{"compound": "tetragonal KNaPdH4", "space_group": "I-4m2, No. 119", "method": "r2SCAN meta-GGA", "electron effective mass [m_e]": 0.66}
{"compound": "rhombohedral KNbI3Cl3", "space_group": "R3m, No. 160", "method": "r2SCAN+rVV10", "electron effective mass [m_e]": 1.40}
{"compound": "Ag3TaI2F6", "space_group": "C2/m", "method": "r2SCAN meta-GGA", "electron effective mass [m_e]": 0.49}
{"compound": "rhombohedral CsInBrCl", "space_group": "R3m, No. 160", "method": "r2SCAN+rVV10", "electron effective mass [m_e]": 0.43}
{"compound": "BaCaTi2N4", "space_group": "P4mm", "method": "r2SCAN meta-GGA", "electron effective mass [m_e]": 0.33}
{"compound": "rhombohedral Sn3PS4Cl3", "space_group": "R3, No. 146", "method": "r2SCAN+rVV10", "electron effective mass [m_e]": 0.85}
{"compound": "monoclinic SrSn5Se6", "space_group": "C2/m, No. 12", "method": "r2SCAN+rVV10", "electron effective mass [m_e]": 0.15}
{"compound": "orthorhombic SnBrCl", "space_group": "Pnma, No. 62", "method": "r2SCAN+rVV10", "electron effective mass [m_e]": 0.66}
{"compound": "orthorhombic BaGe6N8", "space_group": "Imm2, No. 44", "method": "r2SCAN meta-GGA", "electron effective mass [m_e]": 0.83}
{"compound": "orthorhombic Tl2HgCl3F", "space_group": "Immm, No. 71", "method": "r2SCAN+rVV10", "electron effective mass [m_e]": 0.57}
{"compound": "monoclinic NaPb2NpTe4", "space_group": "P2/m, No. 10", "method": "r2SCAN+rVV10", "electron effective mass [m_e]": 3.70}
{"compound": "triclinic Na2Cr2O7", "space_group": "P-1, No. 2", "method": "r2SCAN meta-GGA", "electron effective mass [m_e]": 24.00}
{"compound": "orthorhombic LiCuZrSeS2", "space_group": "Cmcm, No. 63", "method": "r2SCAN meta-GGA", "electron effective mass [m_e]": 0.76}
{"compound": "orthorhombic CsDyZnTe3", "space_group": "Cmcm, No. 63", "method": "r2SCAN+rVV10", "electron effective mass [m_e]": 0.52}
{"compound": "monoclinic Li3Pa2PuSe6", "space_group": "C2/m, No. 12", "method": "r2SCAN meta-GGA", "electron effective mass [m_e]": 2.30}
{"compound": "Na2Tl3RhF9", "space_group": "P-3m1", "method": "r2SCAN meta-GGA", "electron effective mass [m_e]": 16.00}
{"compound": "monoclinic K2TbScTe4", "space_group": "P2/m, No. 10", "method": "r2SCAN+rVV10", "electron effective mass [m_e]": 0.68}
{"compound": "orthorhombic CuInHfS4", "space_group": "Imma, No. 74", "method": "r2SCAN meta-GGA", "electron effective mass [m_e]": 0.38}
{"compound": "triclinic KMn(HSO4)(SO4)·2H2O", "space_group": "P1, No. 1", "method": "r2SCAN+U", "electron effective mass [m_e]": 0.53}
{"compound": "triclinic C14H12N2O4Pb", "space_group": "P-1, No. 2", "method": "r2SCAN+rVV10", "electron effective mass [m_e]": 4.70}
{"compound": "BaCaHfZrO6", "space_group": "F-43m", "method": "r2SCAN meta-GGA", "electron effective mass [m_e]": 0.56}
{"compound": "C15H9NO4", "space_group": "P-1", "method": "r2SCAN+rVV10", "electron effective mass [m_e]": 2.10}
{"compound": "monoclinic Ba4Bi2S", "space_group": "C2/m, No. 12", "method": "r2SCAN+rVV10", "electron effective mass [m_e]": 0.41}
{"compound": "monoclinic AcTcO4Br", "space_group": "C2/m, No. 12", "method": "r2SCAN meta-GGA", "electron effective mass [m_e]": 7.60}